Q: What does GGA-PBEsol give for tetragonal Ag₂PdPbO₄ (space group I4̄m2) (at 1.5 GPa)?
A: The lattice parameter a is 4.540 Å, the unit-cell edge length c is 10.23 Å, the density is 9.343 g/cm³, the mean nearest-neighbor separation is 2.186 Å, the shortest Pd–neighbor distance in the first coordination shell is 1.998 Å and the longest Pd–neighbour distance in the first coordination sphere is 1.998 Å.